Simulation summary

Task: estimate the rev-vdW-DF2 result for SiH2I2 on Mo(111) (remark: this method missed its lab check; some starts fell apart, so it may be short-lived).
Answer: adsorption energy (negative if bound) -1.27 eV and formation energy (against HI(g), SiH4(g) and H2(g)) -2.61 eV

Q: What does HSE06-D3//r2SCAN+rVV10 give for SiMe3Cl adsorbed on bare monoclinic ZrO2(-111) (0.75 intact molecules per nm²) (remark: not checked against measurements; at best metastable, as a reacted form is lower in r2SCAN+rVV10)?
A: The adsorption energy (negative if bound) is -1.00 eV.

Q: What does RPBE//rev-vdW-DF2 give for Al(C2H5)3 adsorbed on Al/Ni-terminated NiAl(110) precovered with 12.8 Al per nm² (0.94 nm² cell) (remark: the same calculation in rev-vdW-DF2 missed its lab check on clean surfaces; an adsorbed state may be short-lived)?
A: The adsorption energy (negative if bound) is -0.27 eV and the change in adsorption energy from the clean surface (positive if weaker) is -0.43 eV.

Q: What does rev-vdW-DF2//r2SCAN+rVV10 give for aniline adsorbed on Si(100)-(2×1), with one H on each dimer atom (coverage 0.85 per nm², intact) (remark: not checked against measurements)?
A: The adsorption energy (negative if bound) is -0.37 eV.

Q: What does r2SCAN+rVV10//rev-vdW-DF2 give for SiCl3OCH(CH2N(CH3)2)(CH3) adsorbed on Si-terminated NiSi2(111) (remark: the same calculation in rev-vdW-DF2 missed its lab check)?
A: The adsorption energy (negative if bound) is -1.29 eV and the formation energy (against CH4(g), NH3(g), H2O(g), SiH4(g), HCl(g) and H2(g)) is 0.25 eV.

Task: estimate the rev-vdW-DF2 result for SiMe3(NHSiMe3) adsorbed on bare Ru(0001) (coverage 0.99 per nm², intact) (remark: the same calculation in r2SCAN+rVV10 missed its lab check; at best metastable, as a reacted form is lower in r2SCAN+rVV10).
Answer: adsorption energy (negative if bound) -0.79 eV

Task: estimate the r2SCAN+rVV10 result for I2 adsorbed on the α-cristobalite SiO2 (101) surface (4.9 single silanols nm⁻²) (0.61 intact molecules per nm²) (remark: this method missed its lab check).
Answer: adsorption energy (negative if bound) -0.49 eV

Q: What does optB88-vdW//rev-vdW-DF2 give for SiH3I/PtSi(011), Si-terminated, axes b < a < c (remark: the same calculation in rev-vdW-DF2 missed its lab check)?
A: The adsorption energy (negative if bound) is -0.53 eV and the formation energy (against SiH4(g), HI(g) and H2(g)) is -1.20 eV.